## orthorhombic La1 Nb2 O7 Rb2 [Cmcm]
r²SCAN results
number of electrons in occupied 4p states per Rb atom: 5.9
occupied Rb 4p band center relative to the Fermi level: -13.07 eV
number of electrons in occupied 5d states per La atom: 1.1
occupied La 5d band center relative to the Fermi level: -6.31 eV
number of electrons in occupied 4f states per La atom: 0.2
occupied La 4f band center relative to the Fermi level: -4.85 eV

## cubic Br6 Cs2 Rb1 V1 [Fm-3m]
r2SCAN+U+rVV10 results
number of electrons in occupied 5p states per Cs atom: 6.0
occupied Cs 5p band center relative to the valence band maximum: -7.17 eV
number of electrons in occupied 4p states per Rb atom: 6.0
occupied Rb 4p band center relative to the valence band maximum: -9.49 eV
number of electrons in occupied 3d states per V atom: 3.4
occupied V 3d band center relative to the valence band maximum: -1.60 eV